DFT results

## Ru2PdNiSiGe3 in #8
r2SCAN meta-GGA results
DOS near E_F (about ±0.4 eV): 0.330 states/eV per atom